Compound	Symmetry	System	Functional	Remark	Formation enthalpy [eV atom⁻¹]
Sr2Cu	I4/mmm	-	DFT (LDA)	doubtful: it includes the strain energy of another functional's geometry	0.07
Al5P4Sb	I-4	-	SevenNet-0 (machine-learned potential)	-	-0.53
CrRu2	Pnma	-	PET-OMat-S (machine-learned potential)	-	0.07
Zr2PtGeSi	C2/m	-	DFT (PBEsol)	-	-1.06
Mg2GeSiO6	Cc	-	DFT (r2SCAN)	-	-2.74
Nb3Mo13	Pm-3m	-	hybrid DFT (HSE06)	-	-0.08
Cd2Hg2SSe3	Amm2	-	DFT (PBEsol)	-	-0.40
Zr2Sn	P4/nmm	-	SCAN+rVV10	doubtful: it includes the strain energy of another functional's geometry	-0.60
β-tin nitride	P6_3/m	-	PBEsol+D3(BJ)	-	0.05
Cu2In2Te3S	C2	-	DFT (PBEsol)	-	-0.27
Ag7In3	C2/m	-	DFT (PBEsol)	-	-0.05
Ta3Nb5	Im-3m	-	r2SCAN+SOC	-	0.00
MgI2	P3m1	sheet, 1 layer	r2SCAN+D3(BJ)+SOC	-	-1.40
BaMgAu2Zn	I-4m2	-	DFT (PBEsol)	-	-0.54
Cs2PbSn2Te4	C2/m	-	DFT (PBEsol)	-	-0.59
CsZnCdBO3Cl2	R3	-	SevenNet-l3i5 (machine-learned potential)	-	-1.80
Y6GaSb2	P-62m	-	SG4	doubtful: it includes the strain energy of another functional's geometry	-0.74
Mg2Cd5HgTe8	Cm	-	DFT (r2SCAN)	-	-0.64
tin(II) monofluorophosphate	P2_1/c	two-dimensional structure, 1 ML	vdW-DF-cx	-	-2.00
Ti8Al2C3N3	P-3m1	-	DFT (PBEsol)	-	-1.24
LaFAt2	R3m	two-dimensional structure, 1 ML	r2SCAN+rVV10+SOC	doubtful: it includes the strain energy of another functional's geometry	-2.37
Sc4Ni6SiGe	P-3m1	-	DFT (r2SCAN)	-	-0.71
monoclinic V6C5	C2/m	-	PET-MAD-S 1.6 (machine-learned potential)	-	-0.70
SnSSe	C2/m	-	r2SCAN+D3(BJ)-ATM	-	-0.51
Sr2TiO3F2	P4/nmm	-	BEEF-vdW	doubtful: it includes the strain energy of another functional's geometry	-3.49
Sr5AgO6	C2/m	-	MACE-MPA-0 (machine-learned potential)	-	-2.40
Y2MnS4	Fd-3m	-	DFT (r2SCAN)	doubtful: it includes the strain energy of another functional's geometry	-2.03
CaCu2Al	R3m	-	hybrid DFT (HSE06)	doubtful: it includes the strain energy of another functional's geometry	-0.16
Cd3HgSe4	Pmn2_1	-	vdW-DF2	doubtful: it includes the strain energy of another functional's geometry	-0.40
Al8C2S3O5	P1	-	DFT (PBEsol)	-	-1.66
MgHgZn2Te4	P3m1	-	DFT (r2SCAN)	-	-0.57
Co2NiGa3	P-3m1	-	SevenNet-0 (machine-learned potential)	-	-0.33